First-principles data

Mo(CO)5 adsorbed on Si-terminated tetragonal MoSi2(112) precovered with 15.7 Si per nm², 1.65 nm² cell
functional: rev-vdW-DF2
remark: the search may have missed a lower arrangement of the layer; the layer is metastable
shortest bond from adsorbate Mo to surface Si: 2.67 Å
longest Mo-C bond length within the adsorbate: 2.07 Å
longest C-O bond length within the adsorbate: 1.16 Å